DFT results

Within RPBE on rescaled r2SCAN geometries, an unsupported (100) film with a thickness of 2.31 nm, made of iridium (Ir) [Fm-3m] (12 monolayers, 300 K, transport along [001]) (remark: not checked against measurements) is found to have a ballistic-limit G/W of 50.1 G₀/nm, a ballistic Landauer conductance per cross-sectional area G/A of 1.66 ×10¹⁵ S/m², a per-area ballistic conductance ratio (G/A)/(G/A)_bulk of 0.828 and a ratio of electrical conductivity to that of the bulk for a common constant relaxation time of 0.664.